[optB88-vdW] ZrSe2 (zirconium diselenide) [P63mc, hexagonal], in the unit cell of TiSe2: near-Fermi-level density of states (DOS, window half-width ≈ 0.2 eV) = 0.250 states/eV per atom
[LAK] SrZn2SnGe [I4mm], on the lattice of SrZn2GaGe: near-Fermi-level density of states (DOS, window half-width ≈ 0.2 eV) = 0.258 states/eV per atom